Calculated properties

formula; symmetry; functional; volume [Å³ per atom]
Mg₃ZnSc₈Se₁₆; #160; r²SCAN+rVV10; 24.4
Ag8NbP7N16; P-4; r²SCANh; 11.4